Within PBEsol on HSE06 geometries, C on O's site next to interstitial H in HfO2 (Pca21) (charge 0, spin 1/2, on the O site with 3 Hf at a mean 2.10 Å, about C1 symmetry, nucleus: Hf with 6 O at 2.07 to 2.22 Å, 1 C at 2.14 Å and 1 H at 2.55 Å, 2.14 Å from the atom with the most spin) (remark: this charge is never the stable one; the electron may be partly the host's own) is found to have a Voronoi spin population of the atom of 0.008 electrons.